HSE06 predicts that YScTaNbO8 (space group P2) (-3.6% uniaxial strain along [001]) has a computed minimum direct band gap of 5.479 eV.